{"compound": "Mo-doped MgZnO2 (Pmc2₁), 12.5% Mo_Mg, 2.6×10²¹ cm⁻³", "system": "ordered alloy, periodic array of neutral dopants, at the undoped r2SCAN lattice, site symmetry 1, no spin-orbit coupling", "method": "HSE06 on r2SCAN geometries", "remark": "not checked against measurements; the host is distorted throughout the cell; another form is close in energy, and other methods may prefer it", "calculated ε̄_d(maj) − EV of the in-gap Mo d level, majority spin [eV]": 2.15, "calculated majority-spin in-gap Mo d level, bottom relative to E_VBM [eV]": 1.81, "calculated top of the majority-spin Mo d impurity band in the band gap, measured from the valence band maximum [eV]": 2.71, "electron filling of the spin-majority Mo d-derived gap level [%]": 100, "fraction on Mo of the majority-spin Mo d level in the gap [%]": 65}
{"compound": "Mo-doped MgZnO2 (Pmc2₁), 12.5% Mo_Zn, 2.6×10²¹ cm⁻³", "system": "chemically ordered alloy, neutral supercell dopants, host r2SCAN lattice constants, m site symmetry, SOC neglected", "method": "TASK on r2SCAN geometries", "remark": "not checked against measurements; the host is distorted throughout the cell; another form is close in energy, and other methods may prefer it; the valence band edge is ill-defined", "calculated ε̄_d(maj) − EV of the in-gap Mo d level, majority spin [eV]": 2.17, "calculated majority-spin in-gap Mo d level, bottom relative to E_VBM [eV]": 1.75, "calculated top of the majority-spin Mo d impurity band in the band gap, measured from the valence band maximum [eV]": 2.25, "electron filling of the spin-majority Mo d-derived gap level [%]": 100, "fraction on Mo of the majority-spin Mo d level in the gap [%]": 67}